With r²SCAN+rVV10, we obtain for a single Zn adatom on clean TaC(100) a nearest-neighbour distance to C at the saddle point for the most facile hop of 2.19 Å, a height h at the TS of the most favorable hop, above the top atom of the clean surface of 2.09 Å, a q_Bader at the saddle point of the easiest hop of -0.01 e and a magnitude of the adatom's Hirshfeld spin moment at the transition state of the lowest-barrier hop of 0.00 μB.
Calculations on Y at the (10-11)[1-210] symmetric tilt grain boundary in hcp Ru (substituting on the most compressed Ru site, one solute atom per 0.66 nm²) with r²SCAN (remark: this method missed its lab check) yield an energy change on moving the solute from a substitutional site in bulk Ru to the segregation site of 0.34 eV.
With HSE06 ΔSCF on r²SCAN+rVV10 geometries, we obtain for a Cl atom (in Cl4Si2; bonded to Si, and to La of the surface; one of 2 alike) of reacted Si2Cl6 (split into Cl4Si2 (on La and O) and 2 × Cl (on La)) on pristine (0001) facet of hexagonal-phase La₂O₃ (coverage 0.83 × 10¹⁴ cm⁻²) (remark: not checked against measurements; other products may be lower; a little less sure, as it converged slowly) a Cl 2p3/2 binding energy shift relative to Cl bonded to Si in gas-phase Si₂Cl₆ of -2.19 eV.
Calculations on Sc on Hf's site next to Si on Hf's site in HfZrO4 (Pc) (polar orthorhombic phase, Hf and Zr in alternate (001) planes, charge 0, spin 1/2, about C1 symmetry, nucleus: Sc with 7 O at 2.04 to 2.80 Å, part of the defect, 2.8 Å from the atom with the most spin) with PBEsol on HSE06 geometries (remark: a lower, rearranged state exists) yield a spin density integrated over the atom's Voronoi cell of -0.001 electrons.
With r²SCAN+rVV10, we obtain for a polar Pca2_1 HfO₂(001) slab between the (110) faces of two molybdenum electrodes shorted together (8 cation planes thick, bcc Mo strained to fit the film, abrupt single-domain model, polarization counted from cubic fluorite, with 1/2 O removed and 1/2 N added for each outermost cation at its top interface, at the bottom electrode) (remark: this method missed its lab check; includes any change in the interface's bonding) a ferroelectric modulation of the electron barrier height (polarisation away from minus towards the electrode) of -0.55 eV and an effective electrode screening length (λ_eff) of -0.045 Å.
Calculations on the band of the S-H stretch of hydrogen-bonded SH2 bonded to Zn (the higher in wavenumber of 2 such; one mode per cell) at the reacting site after the step S-H* + MoO2Cl2 → S-MoO2Cl* + HCl on H₂S-covered zinc-blende ZnS(110) (one molecule per topmost Zn, degree of dissociation into SH and H equal to 1/3) (cell area 1.2 nm²) with GGA-PBEsol (remark: not checked against measurements; the product may have lower forms; rough, from few k-points) yield an integrated IR absorption intensity per cell, summed over both in-plane polarisations of 1400 km/mol.
With r²SCAN+rVV10//rev-vdW-DF2, we obtain for Mo(acetylacetonato)3 on (110)-oriented Mo with predeposited O at an areal density of 6.8 atoms/nm² (1.75 nm² cell, acac: acetylacetonate) (remark: the same calculation in rev-vdW-DF2 missed its lab check on clean surfaces) an adsorption energy ΔE_ads (exothermic negative) of -5.36 eV and an adsorption energy relative to that on the clean surface (positive = destabilized) of 1.92 eV.
Calculations on the reaction Si(OiPr)3* + iPrOH(g) → Si(OiPr)4* + H* (on O) at a top Si atom (originally bonded to 4 O) on a-SiO₂ carrying 1.4 free OH nm⁻² (1.45 nm² surface cell) with ωB97M-V//r²SCAN+rVV10 (remark: not checked against measurements; a state may be metastable; another Si also takes a fifth neighbour, which the equation doesn't show; one patch of a glass that a learned potential made; the site is in a strained three-membered ring; the surface is metastable, as it has a lower form) yield a reaction energy for uptake of the ligand of -0.37 eV.
Calculations on GaAlAs2 (P-4m2) with Si on 6.25% of the Ga sites (6.8×10²⁰ cm⁻³) (ordered alloy, periodic array of neutral dopants, at the undoped r2SCAN lattice, no spin-orbit coupling) with HSE06 on r²SCAN geometries (remark: this method missed its lab check) yield a ΔEBM (pristine host, rigid-band model, equal electron density) of 0.358 eV, a m*e,opt of the undoped host in the RBA at matched carrier density of 0.325 m_0 and an unscreened plasma frequency ħω_p (rigid-band model of the undoped host, same electron density) of 1.70 eV.
With B3LYP-D4/C-PCM, we obtain for the rupture of the Si–Si bond in SiH₂F-SiH₃ (a cluster representing silicon) by hydrolysis in aqueous medium with H₃PO₄ as promoter (with 3 extra explicit water molecules and 1 M etchant, via an associative route) (remark: this method missed its lab check; the vibrations don't confirm a saddle) a free-energy increase ΔG at 25 °C between the two states identified by ωB97M-V as setting the barrier of 117.5 kJ/mol.
Calculations on the pre-reaction complex of the gas-phase protolysis Ga(C₂H₅)₃ + CH₃CH₂OH → Ga(CH₃CH₂O)(C₂H₅)₂ + C₂H₆ (in the singlet electronic state) with ωB97X-D3(BJ) yield a Ga–C separation for the bond that undergoes scission in the reaction of 2.00 Å, a MBO of the Ga–C bond that breaks in the reaction of 0.99, a H–O separation for the bond that undergoes scission in the reaction of 0.97 Å, a MBO of the H–O bond that breaks in the reaction of 0.94, a distance between the Ga and O atoms that become bonded in the reaction of 2.20 Å and a Mayer bond order (MBO) of the Ga–O bond created during the reaction of 0.28.
With rev-vdW-DF2, we obtain for the reaction Ir(EtCp)(cod)* → Ir(cyclo[C(CHCH3)CHCHCHCH])(cod)* + H* on Ir(211) precovered with 7.7 O per nm² (1.82 nm² cell, cod: 1,5-cyclooctadiene) (remark: this method missed its lab check on clean surfaces' barriers) an activation energy from the adsorbed reactant of 1.27 eV.
With optB88-vdW//rev-vdW-DF2, we obtain for Al(CH₃)Cl(ads) → AlCl(ads) + CH₃(ads) on Rh(100) (remark: this method puts whole depositions too far uphill) a ΔrE for separately adsorbed species of -0.37 eV.
Calculations on rock salt ZnO with Li on 8.33% of the cation sites and compensating vacancies on 4.17% of the O sites (stress-free, one quasi-random Zn44Li4O46 cell) with r²SCAN (remark: the same calculation in r2SCAN+rVV10 missed its lab check) yield a relative energy with respect to the wurtzite phase of 139.4 meV per formula unit.
With DD-PBE0, we obtain for interstitial H in amorphous In2O3 (in cells of 150 atoms) (average of all samples) (remark: a learned potential made the glass; the activation energy is too high, to judge by measurements on In-Ga-Zn oxides) a long-range Em from the lowest-energy site in the +1 charge state of 1.35 eV.
With CCSD(T)//ωB97X-D3(BJ), we obtain for F⁻ formation from gaseous NbF₅(OH₂) by electron-induced ion-pair dissociation, leaving NbF₄(OH₂)⁺ (remark: not checked against measurements) a thermochemical threshold at 0 K of 9.40 eV.
With rev-vdW-DF2, we obtain for TiCl4 adsorbed on Al-terminated γ-TiAl(110) precovered with 3.7 CH3CH(CH2)CH3 per nm² (1.37 nm² cell) (remark: this method missed its lab check on clean surfaces; the layer rearranges into a higher form than its reference, and a lower one may exist; may include a further rebuilding of the surface) an adsorption energy ΔE_ads (exothermic negative) of -0.71 eV and an adsorption energy relative to that on the clean surface (positive = destabilized) of 1.74 eV.
Calculations on a defect pair of P at the N position and Fe at the Ga position in wurtzite gallium mononitride (charge 0, spin 5/2, about C3v symmetry, nucleus: Ga with 4 N at 1.94 to 1.96 Å, 3.22 Å from the atom with the most spin, mean of 6 alike) with HSE yield a nuclear quadrupole coupling constant (NQCC) of gallium-69 of 4.61 MHz, a quadrupolar asymmetry parameter ηQ of 0.30, a spin density integrated over the atom's Voronoi cell of 0.009 electrons, a l = 0 projected spin population in the atom's PAW sphere of 0.002 electrons, a p contribution to the site's PAW-sphere spin magnetisation of 0.004 electrons and a d contribution to the site's PAW-sphere spin magnetisation of 0.004 electrons.
With r²SCAN, we obtain for a Zn atom (bonded to 4 O; to 5 O without the defect; 3.30 Å from the defect) at interstitial H (charge -1; as H on metal; nearest metals In at 1.9 Å, In at 2.0 Å, In at 2.2 Å, In at 3.0 Å and Zn at 3.3 Å) in amorphous In-Zn mixed oxide with a molar In-to-Zn ratio of 2:1 (remark: such values missed their lab check; a learned potential made the glass; usually not the lowest form at this charge; includes a lasting rearrangement of the glass) a ⁶⁷Zn quadrupole coupling C_Q (eQV_zz/h) of 18.2 MHz and a ηQ of 0.39.
Calculations on the aqueous cleavage of the Si-O bond of Si(OH)3-OH by water (helped by H2SO4) (3 further explicit waters, etchant at 1 mol/L, its parts already together, associative path) with LC-ωPBE-D3(BJ)/SMD//B3LYP-D4 (remark: this method missed its lab check) yield a free energy of activation ΔG_act (25 °C, max. rise from reactants or any prior minimum) of 66.4 kJ/mol and a log10 of the pseudo-first-order Eyring rate constant per bond in s⁻¹ at 25 °C and 1 mol/L preassociated etchant of 1.2.
Calculations on Hf on Al's site next to Y on Al's site in wurtzite AlN (P63mc) (charge +1, atom: N with 2 Al at 1.88 Å, 1 Hf at 2.02 Å and 1 Y at 2.19 Å, 2.0 Å from the defect) with HSE06 ΔSCF on r²SCAN geometries (remark: such values missed their lab check) yield a N 1s binding energy shift with respect to the pristine bulk of 0.34 eV.
Calculations on a C atom (bonded to 3 F and C; C-F 1.32 to 1.41 Å, C-C 1.50 Å) of intact adsorbed hexafluoroacetylacetone (enol) on adsorbate-free β-Ga₂O₃(010) (coverage 0.73 × 10¹⁴ cm⁻²) with PBEsol ΔSCF on r²SCAN+rVV10 geometries (remark: its lab check passed, but had no case like this; the surface is metastable, as it has a lower form; at best metastable, as a reacted form is lower; a bond of the surface opens; less sure, as electrons probably drifted into a level that the hole pulls down) yield a C 1s binding energy (referenced to the vacuum level of the adsorbate-free surface, calibrated to one measured line) of 298.32 eV.
Calculations on an O atom (bonded to 3 In and 1 Zn; 2.92 Å from the defect) at interstitial H (charge +1; as a hydroxyl; nearest metals Zn at 2.3 Å, Zn at 2.5 Å, In at 2.8 Å, In at 2.8 Å and In at 3.0 Å) in amorphous In-Zn mixed oxide with a molar In-to-Zn ratio of 1:3 with LAK on r²SCAN geometries (remark: such values missed their lab check; a learned potential made the glass; includes a lasting rearrangement of the glass) yield a ¹⁷O NMR quadrupolar coupling parameter C_Q of -3.02 MHz.
Calculations on carbon substituting for oxygen together with added hydrogen near the amorphous HfO₂/amorphous InGaZnO₄ interface (a-InGaZnO₄ side of interface 2, d = 1.0 Å) with HISS (remark: one site in one model; a metastable level in HSE06; the glass itself may hold the carrier; the passivant doesn't stay bonded at the defect; includes a wider rearrangement of the stack; the same calculation in HSE06 missed its lab check) yield a trap energy ET − EV for the +4/+3 transition, with respect to the a-InGaZnO₄ valence band of 2.97 eV.